Within WC, A15 Ti$_{3}$Ir is found to have a density of states N(E) averaged over approximately E$_{F}$ ± 0.4 eV of 1.331 states/eV per atom. WMoAl10 in P312 was studied in LDA, where its density of states N(E) averaged over approximately E$_{F}$ ± 0.4 eV equals 0.187 states/eV per atom. The point defect O$_{N}$ (next to 2 Hf and 4 Zr) in Hf$_{4}$ZrN$_{5}$ in I4/mmm, tetragonal (20% O) was studied in LAK, where its density of states N(E) averaged over approximately E$_{F}$ ± 0.4 eV equals 0.317 states/eV per atom. Within LDA, rhombohedral silver antimony telluride is found to have a density of states N(E) averaged over approximately E$_{F}$ ± 0.4 eV of 0.258 states/eV per atom. Within AM05, Mn$_{6}$AlGaC$_{2}$ in Fm-3m, cubic (remark: doubtful: the k-mesh, or the interpolation on it, may be too coarse) is found to have a density of states N(E) averaged over approximately E$_{F}$ ± 0.4 eV of 0.931 states/eV per atom and a degree of spin polarisation around E$_{F}$ of -27.28 %. Within PBEsol, the point defect Rh$_{Ni}$ (next to 4 Ni and 8 Ru) in Ru$_{3}$CoNi$_{4}$ in P2/m, monoclinic (1 in 16) is found to have a density of states N(E) averaged over approximately E$_{F}$ ± 0.4 eV of 1.422 states/eV per atom, a degree of spin polarisation around E$_{F}$ of -16.43 %, a total spin moment m$_{s}$ of the cell of 12.09 Bohr magnetons and a largest single-site spin moment (m$_{max}$) of 1.751 Bohr magnetons. A neutral C interstitial in MoTe2 in P21/m (24-atom cell) was studied in rVV10, where its density of states N(E) averaged over approximately E$_{F}$ ± 0.4 eV equals 0.371 states/eV per atom. The point defect Va$_{N}^{0}$ in VMoN$_{2}$ in P6$_{3}$/mmc, hexagonal (32-atom cell) was studied in LDA, where its density of states N(E) averaged over approximately E$_{F}$ ± 0.4 eV equals 0.465 states/eV per atom. The point defect V$_{Al}^{0}$ in Rh$_{2}$CoNiAl$_{4}$ in P4/mmm, tetragonal (32-atom cell) was studied in PBEsol, where its density of states N(E) averaged over approximately E$_{F}$ ± 0.4 eV equals 0.401 states/eV per atom and its largest single-site spin moment (m$_{max}$) equals 0.000 Bohr magnetons. Within PBEsol, MoRh in R-3m, rhombohedral (under -1% of biaxial strain in the (0001) plane ({111} on the underlying cubic axes)) is found to have a density of states N(E) averaged over approximately E$_{F}$ ± 0.4 eV of 0.952 states/eV per atom. HfZrMo$_{2}$W$_{2}$ in Imm2, orthorhombic was studied in RPBE, where its density of states N(E) averaged over approximately E$_{F}$ ± 0.4 eV equals 0.538 states/eV per atom. Within PBEsol, the point defect Cu$_{Co}$ in CaCo$_{2}$As$_{2}$ in I4/mmm, tetragonal (25% Cu) is found to have a density of states N(E) averaged over approximately E$_{F}$ ± 0.4 eV of 0.620 states/eV per atom, a degree of spin polarisation around E$_{F}$ of -10.05 %, a total spin moment m$_{s}$ of the cell of 2.103 Bohr magnetons and a largest single-site spin moment (m$_{max}$) of 0.747 Bohr magnetons.